First-principles data

rSCAN gives ZnO [F4̄3m, #216] a mean electron effective mass of 0.18 electron masses. As measured, ZnO (P63mc) has an electron mass of 0.24 m_e (298 K).
PBEsol predicts that cubic BaCl₂ [Fm3̄m, #225] (remark: doubtful) has a mean electron effective mass of 0.89 electron masses.
rSCAN gives beta-cristobalite SiO₂ [I4̄2d, #122] a mean electron effective mass of 0.55 electron masses. Measurements on SiO2 (amorphous) find an electron mass of 0.5 m_e (film, tunnelling effective mass, thermally grown thin oxide, Fowler-Nordheim tunnelling).
PBE gives HfSiC₂ [R3m, #160] (remark: doubtful) a mean electron effective mass of 0.62 electron masses.